Crystal, Case, Theory, Remark, Shortest bond length Mo-Mo [Å], Longest bond length Mo-Mo [Å], Bond length Mo-Cl (to the adsorbate) [Å]
clean Mo(110), "surface Mo atom (bonded to 10 Mo, and to Cl of the adsorbate; level with the adsorbate-free surface's top heavy atom; one of 6 alike) beside reacted WOCl4 (split into Cl3OW (on Mo) and Cl (on Mo)), 0.89 nm⁻² coverage", r²SCAN+rVV10, other products may be lower, 2.61, 3.15, 2.53